formula  symmetry  functional  remark  result
rutile RuO2  -  DFT-r2SCAN  -  maximum local moment m_max 0.76 μB
TaCr11Ca12O48  C222  r²SCAN+U  the magnetic order is undecided  maximum local moment m_max 0.17 μB; saturation magnetisation μ_0M_s 0.01 T; FM stabilisation energy against the most favourable competing order 0.0 meV per magnetic atom
Pt16Co8BP3  P4/mmm  DFT-r2SCAN  -  maximum local moment m_max 2.34 μB; saturation magnetisation μ_0M_s 0.58 T; absolute value of the spin polarization at EF 38 %; FM stabilisation energy against the most favourable competing order 37 meV per magnetic atom
K2OsO3  Immm  r²SCAN+rVV10  -  maximum local moment m_max 0.64 μB; saturation magnetisation μ_0M_s 0.00 T; FM stabilisation energy against the most favourable competing order -45 meV per magnetic atom
Bi4CoMn4  C2/m  DFT-r2SCAN  -  maximum local moment m_max 3.92 μB; saturation magnetisation μ_0M_s 0.96 T; absolute value of the spin polarization at EF 15 %; FM stabilisation energy against the most favourable competing order 16.6 meV per magnetic atom
BaInO3  Pm-3m  DFT-r2SCAN  -  maximum local moment m_max 0.33 μB; saturation magnetisation μ_0M_s 0.15 T; absolute value of the spin polarization at EF 100 %; FM stabilisation energy against the most favourable competing order 21 meV per magnetic atom
Nb3AgSe6  Cmc21  DFT-r2SCAN  the magnetic order is undecided  maximum local moment m_max 0.29 μB; saturation magnetisation μ_0M_s 0.00 T; absolute value of the spin polarization at EF 0.00 %; FM stabilisation energy against the most favourable competing order -5 meV per magnetic atom
Nb7V8O32P  P1  r²SCAN+U  the magnetic order is undecided  maximum local moment m_max 1.50 μB; saturation magnetisation μ_0M_s 0.09 T; FM stabilisation energy against the most favourable competing order -26 meV per magnetic atom
InPd5Mn2  Pbam  DFT-r2SCAN  -  maximum local moment m_max 4.20 μB; saturation magnetisation μ_0M_s 0.88 T; absolute value of the spin polarization at EF 53 %; FM stabilisation energy against the most favourable competing order 18 meV per magnetic atom
Sn9Ru14Ta5  I4/mmm  DFT-r2SCAN  the magnetic order is undecided  maximum local moment m_max 0.26 μB; saturation magnetisation μ_0M_s 0.00 T; absolute value of the spin polarization at EF 0.00 %; FM stabilisation energy against the most favourable competing order -3 meV per magnetic atom
Mo11Ta12BeO48  Fmm2  r²SCAN+U  the magnetic order is undecided  maximum local moment m_max 1.72 μB; saturation magnetisation μ_0M_s 0.03 T; FM stabilisation energy against the most favourable competing order -47 meV per magnetic atom
Co2TcO7H3  P-3  r²SCAN+U+rVV10  the magnetic order is undecided  maximum local moment m_max 2.64 μB; saturation magnetisation μ_0M_s 0.22 T; FM stabilisation energy against the most favourable competing order 0.0 meV per magnetic atom
CrVTi2Si8  P3221  DFT-r2SCAN  -  maximum local moment m_max 0.41 μB; saturation magnetisation μ_0M_s 0.04 T; absolute value of the spin polarization at EF 4 %; FM stabilisation energy against the most favourable competing order 4 meV per magnetic atom
Tl3Os4Zr6  I4/mmm  DFT-r2SCAN  the magnetic order is undecided  maximum local moment m_max 0.08 μB; saturation magnetisation μ_0M_s 0.01 T; absolute value of the spin polarization at EF 4 %; FM stabilisation energy against the most favourable competing order 1 meV per magnetic atom
ZnAu2Ir2Ti4  I4/mmm  DFT-r2SCAN  -  maximum local moment m_max 0.58 μB; saturation magnetisation μ_0M_s 0.00 T; absolute value of the spin polarization at EF 0.00 %
Fe2Ra2GeO7  P21  r²SCAN+U  -  maximum local moment m_max 3.75 μB; saturation magnetisation μ_0M_s 0.00 T; FM stabilisation energy against the most favourable competing order -128 meV per magnetic atom
NbNiBa2O6  R3m  r²SCAN+U  the magnetic order is undecided  maximum local moment m_max 1.72 μB; saturation magnetisation μ_0M_s 0.09 T; absolute value of the spin polarization at EF 100 %; FM stabilisation energy against the most favourable competing order 0.0 meV per magnetic atom
TiMn2NiO6  R-3  r²SCAN+U  -  maximum local moment m_max 4.06 μB; saturation magnetisation μ_0M_s 0.68 T; FM stabilisation energy against the most favourable competing order -25 meV per magnetic atom
Mn13Ge2I24  P-31c  r²SCAN+U+rVV10  the magnetic order is undecided  maximum local moment m_max 4.62 μB; saturation magnetisation μ_0M_s 0.00 T; FM stabilisation energy against the most favourable competing order -34 meV per magnetic atom
Cr2CoB2  Immm  DFT-r2SCAN  -  maximum local moment m_max 1.34 μB; saturation magnetisation μ_0M_s 0.00 T; absolute value of the spin polarization at EF 0.00 %; FM stabilisation energy against the most favourable competing order -44 meV per magnetic atom
Ir2MgBa3  Fd-3m  r²SCAN+rVV10  the magnetic order is undecided  maximum local moment m_max 0.08 μB; saturation magnetisation μ_0M_s 0.07 T; absolute value of the spin polarization at EF 11 %
CuGdSrSe3  Pnma  r²SCAN+rVV10  the magnetic order is undecided  maximum local moment m_max 6.98 μB; saturation magnetisation μ_0M_s 0.00 T; FM stabilisation energy against the most favourable competing order -1 meV per magnetic atom
Ir15PtLa16O48  P-1  DFT-r2SCAN  the magnetic order is undecided  maximum local moment m_max 0.39 μB; saturation magnetisation μ_0M_s 0.01 T; FM stabilisation energy against the most favourable competing order -1 meV per magnetic atom
ZrTaO4  P21/c  DFT-r2SCAN  the magnetic order is undecided  maximum local moment m_max 0.15 μB; saturation magnetisation μ_0M_s 0.08 T; absolute value of the spin polarization at EF 31 %; FM stabilisation energy against the most favourable competing order 2 meV per magnetic atom